Simulation summary

We ran r2SCAN+U on monoclinic CuV6O15 (Cm) and found that its volume per atom is 12 Å^3/atom.